DFT results

With HSE06, we obtain for Sr2CoH6I (space group R-3m) a calculated least direct gap of 4.57 eV.
With r2SCAN+rVV10, from the optical spectrum, we obtain for Rb3Au4 (space group R-3m) a plasma energy of the free electrons of 3.62 eV.
With isotropic Eliashberg theory in PBEsol, we obtain for Y2In5Ge (space group Pmmm) a superconducting temperature by isotropic Eliashberg theory of 0.1 K.
With r2SCAN, we obtain for Li3BiBrCl5 (space group P1) an energy of formation of -1.64 eV per atom.